Calculated properties

PBEsol predicts that a (101)-oriented surface of HfTa₅Mo₄ (space group No. 123) (d_slab = 6.3 Å) has a work function of 3.95 eV.